Computed values

Cs2KInF4 in Cm
functional: EV93
calculated lowest direct band-gap energy E_dir: 3.765 eV